Simulation summary

When K2SrV4O12 [P4/nbm] is calculated with r²SCAN, the mean K on-site force constant is 40 N/m, the mean Sr on-site force constant is 101 N/m, the mean V on-site force constant is 794 N/m and the mean O on-site force constant is 256 N/m. When Ga2 Mg1 Sc2 [P4/mbm] is calculated with r²SCAN, the mean Sc on-site force constant is 89 N/m, the mean Mg on-site force constant is 70 N/m and the mean Ga on-site force constant is 101 N/m. When Tl3PS4 [Pnma] is calculated with r2SCAN+rVV10, the mean Tl on-site force constant is 30 N/m, the mean P on-site force constant is 345 N/m and the mean S on-site force constant is 124 N/m. We ran r²SCAN on Bi2 Cl1 O4 Tm1 [P4/mmm] and found that its mean Tm on-site force constant is 187 N/m, its mean Bi on-site force constant is 231 N/m, its mean O on-site force constant is 166 N/m and its mean Cl on-site force constant is 32 N/m. We ran r2SCAN+U on Fe2 O12 P3 [R$\bar{3}$c] and found that its mean Fe on-site force constant is 164 N/m, its mean P on-site force constant is 701 N/m and its mean O on-site force constant is 304 N/m. We ran r²SCAN on Ga2 Hf1 [I4$_{1}$/amd] and found that its mean Hf on-site force constant is 179 N/m and its mean Ga on-site force constant is 109 N/m. We ran r2SCAN+rVV10 on Fr$_{2}$NaCmBr$_{6}$ [Fm$\bar{3}$m] and found that its mean Fr on-site force constant is 15 N/m, its mean Na on-site force constant is 40 N/m, its average on-site force constant of Cm is 148 N/m and its mean Br on-site force constant is 47 N/m. When CTAS [P321] is calculated with r²SCAN, the mean Ca on-site force constant is 107 N/m, the mean Al on-site force constant is 420 N/m, the mean Ta on-site force constant is 558 N/m, the mean Si on-site force constant is 760 N/m and the mean O on-site force constant is 294 N/m.